First-principles data

PBE+D3(BJ) predicts that InGa$_{3}$Se$_{4}$ (indium gallium selenide) (P3m1, no. 156) (+1.2% [11$\bar{2}$0] uniaxial strain) has a volume per atom of 25.7 A^3/atom.